Crystal, Symmetry, Case, Theory, Remark, Result
bixbyite yttrium oxide, -, "complex of a Ge atom occupying an Y lattice site and a Ge atom occupying an Y lattice site, defect charge +1, S = 1/2, Y positions (6 × O, d_avg = 2.28 Å) and (6 × O, d_avg = 2.28 Å), ~C1 point symmetry", r2SCAN on HSE06 geometries, this charge is never the stable one, summed spin population Σρ(Ge) 0.48 electrons; summed spin population Σρ(O) 0.48 electrons; summed spin population Σρ(Y) 0.04 electrons
rutile GeO2, P42/mnm, "Pd on Ge's site, charge -1, spin 1/2, about C2h symmetry", DFT-HSE06, -, summed spin population Σρ(Ge) 0.02 electrons; summed spin population Σρ(O) 0.31 electrons; summed spin population Σρ(Pd) 0.66 electrons
diamond-cubic Ge, Fd-3m, "In on Ge's site next to N on Ge's site, at the measured lattice, charge -1, spin 1/2, about C3v symmetry", r2SCAN on HSE06 geometries, the cell is far too small for this state; sensitive to the k-mesh, summed spin population Σρ(Ge) 0.92 electrons; summed spin population Σρ(In) 0.02 electrons; summed spin population Σρ(N) 0.06 electrons